DFT results

Si hopping along O-Si⁴⁺-O at a Si(001)/SiO2 interface, model A (around 30: Si-O-Si 161° and 154°) at +0.7% strain by PET-MAD (a learned potential) → energy change in the hop -0.213 eV, migration barrier 0.558 eV
phosphorus jump along Si(IV)-O-Si(IV) in amorphous SiO2 model A with net charge +1 (across bridge 5, Si-O-Si bond angle of 125°) by PET-MAD (a learned potential) → energy change in the hop -0.0724 eV, migration barrier 2.08 eV
Be jump along the O-Si⁴⁺-O unit at site 21, with Si-O-Si bond angles of 150° and 141°, in SiO2/Si(001) interface model B at an applied strain of +5.0% by PET-MAD (a learned potential) → energy change in the hop -1.10 eV, migration barrier 0.588 eV
atom of calcium migrating along Si(0)–Si(II)–O at the model A (001) Si–SiO2 interface (entry 12, 2.33 Å Si–Si bond, 138° Si–O–Si angle) by PET-MAD (a learned potential) → energy change in the hop 0.582 eV, migration barrier 0.582 eV
C hopping along C(for Si²⁺)-C(for O)-C(for Si³⁺) at a Si(111)/SiO2 interface, model A (across 38: Si-O-Si 154°) by PET-MAD (a learned potential) → energy change in the hop 0.000 eV, migration barrier 3.71 eV
B hopping along Si²⁺-N(for O)-Si⁴⁺ at a Si(001)/SiO2 interface, model A (across 21: Si-O-Si 148°) at +5.0% strain by HSE06 (VASP, on relaxed structures) → energy change in the hop 0.462 eV, migration barrier 1.87 eV
Sb migration along the O–Si⁴⁺–O path in a-SiO2 (model A, around site 1, Si–O–Si angles 119° and 138°) by PET-MAD (a learned potential) → energy change in the hop -0.0846 eV, migration barrier 0.355 eV
S hopping along O-Si⁴⁺-NH(for O) in amorphous SiO2, model E (around 72: Si-O-Si 129° and 133°) at +4.0% strain by PET-MAD (a learned potential) → energy change in the hop -0.389 eV, migration barrier 1.18 eV
one P atom moving from O to O past Ge (in place of Si⁴⁺) at the interface between (001) silicon and SiO2 (model A, Si-O-Si angles of 167° and 165° around site 32) by HSE06 (CP2K, on a learned potential's structure, spin orbit: False) → energy change in the hop -0.260 eV, migration barrier 0.457 eV
O hopping along Ge(for Si⁰)-Ge(for Si²⁺)-CH2(for O) at a Si(111)/SiO2 interface, model C (entry 45: Si-Si 2.42 Å, Si-O-Si 139°) by PET-MAD (a learned potential) → energy change in the hop 0.841 eV, migration barrier 3.89 eV
Se migration along the O–Si⁴⁺–O path in a-SiO2 containing an oxygen vacancy (around site 128, Si–O–Si angles 166° and 131°) by PET-MAD (a learned potential) → energy change in the hop -0.307 eV, migration barrier 1.51 eV
elementary diffusion step of Mg across the O–Sn–O unit, with Si(IV) replaced by Sn, at the SiO2-on-Si(110) boundary (structural model B, around site 23, 139° and 128° Si–O–Si bridges) by r2SCAN (CP2K, relaxed) → energy change in the hop 2.31 eV, migration barrier 2.79 eV
Li jump via O-Si⁴⁺-O (Si(001)/SiO2 interface, model B, around site 21, ∠Si-O-Si 150°/141°, ε = -1.5%, q = +1) by PET-MAD (a learned potential) → energy change in the hop -0.619 eV, migration barrier 0.143 eV
carbon jump from one O-site NH to another via Si⁴⁺, around site 4 (Si-O-Si bond angles 126° and 162°) in model A of the Si(001)/SiO2 interface strained by -3.0% by HSE06 → energy change in the hop 1.92 eV, migration barrier 3.64 eV
S hopping along O-Si⁴⁺-O at a Si(001)/SiO2 interface, model B (around 6: Si-O-Si 128° and 131°) at -1.5% strain by PET-MAD (a learned potential) → energy change in the hop -0.763 eV, migration barrier 0.5 eV
O hopping along Si⁰-Si²⁺-O at a Si(001)/SiO2 interface, model B (entry 31: Si-Si 2.34 Å, Si-O-Si 143°) at +2.0% strain with charge -1 by r2SCAN (VASP, relaxed, test path: True) → energy change in the hop 5.16 eV, migration barrier 5.26 eV
B migration along the Si⁰–Si²⁺–O path at the Si(001)/SiO2 interface (model B, entry 20, Si–Si bond length 2.36 Å, Si–O–Si bond angle 142°) by HSE06 (CP2K, on relaxed structures) → energy change in the hop -0.484 eV, migration barrier 1.10 eV
Ge hopping along Si⁰-Si³⁺-O at a Si(001)/SiO2 interface, model A (entry 2: Si-Si 2.33 Å, Si-O-Si 124°) at +6.0% strain by PET-MAD (a learned potential) → energy change in the hop 1.67 eV, migration barrier 1.88 eV
C migrating via a Si⁴⁺-N-Si⁴⁺ linkage, with N on the O site, in model G of the amorphous SiO2 network (across linkage 21, Si-O-Si 130°) by PET-MAD (a learned potential) → energy change in the hop -0.0251 eV, migration barrier 1.39 eV
Si hopping along Ge(for Si²⁺)-O-Si²⁺ at a Si(001)/SiO2 interface, model A (across 10: Si-O-Si 139°) by PET-MAD (a learned potential) → energy change in the hop 0.918 eV, migration barrier 1.72 eV
Si hopping along Si⁰-C(for Si²⁺)-O at a Si(111)/SiO2 interface, model A (entry 66: Si-Si 2.35 Å, Si-O-Si 148°) at +1.4% strain by PET-MAD (a learned potential) → energy change in the hop -2.45 eV, migration barrier 1.84 eV
S hopping along Si⁴⁺-CH2(for O)-Al(for Si⁴⁺) in amorphous SiO2, model B (across 1: Si-O-Si 114°) at -2.1% strain with charge -1 by PET-MAD (a learned potential) → energy change in the hop -0.159 eV, migration barrier 1.88 eV
Tl migration along O-Si⁴⁺-O at the Si(001)/SiO2 interface under +5.5% strain (model A, around site 30, Si-O-Si angles 161° and 154°) by HSE06 → energy change in the hop 0.113 eV, migration barrier 0.3 eV
sulfur diffusing across Si³⁺–O–Pt bridge 12 (Pt on a Si⁴⁺ site, ∠Si–O–Si = 136°) in model C of the Si(110)/SiO2 interface strained by -0.1% by PET-MAD (a learned potential) → energy change in the hop -2.41 eV, migration barrier 0.274 eV
interfacial B diffusing along the Se-Si(IV)-O pathway at SiO2/Si(001) with one O replaced by Se (model B, around site no. 27, θ(Si-O-Si) = 153° and 144°) by HSE06 (VASP, on relaxed structures) → energy change in the hop 1.33 eV, migration barrier 2.91 eV
Ge hopping along NH(for O)-Si⁴⁺-O at a Si(001)/SiO2 interface, model A (around 28: Si-O-Si 148° and 148°) by PET-MAD (a learned potential) → energy change in the hop -0.842 eV, migration barrier 0.345 eV
hydrogen diffusion via Si⁰–Si²⁺–O in Si(001)/SiO2 interface model A (entry 20, d(Si–Si) = 2.36 Å, ∠Si–O–Si = 139°) with charge q = +1 by PET-MAD (a learned potential) → energy change in the hop -0.0297 eV, migration barrier 1.62 eV
elementary O diffusion step along Si⁰→Si²⁺→SiH2 (SiH2-for-O substitution) at a thick interface of SiO2 with (001)-oriented silicon (model F, entry 52, 2.33 Å Si–Si bond, 155° Si–O–Si angle) under an applied strain of +1.3% by HSE06 (VASP, on a learned potential's structure) → energy change in the hop -0.237 eV, migration barrier 3.15 eV
B hopping along Ge(for Si⁰)-Si³⁺-O at a Si(110)/SiO2 interface, model E (entry 1: Si-Si 2.34 Å, Si-O-Si 115°) at +3.0% strain with charge +1 by PET-MAD (a learned potential) → energy change in the hop 1.40 eV, migration barrier 1.40 eV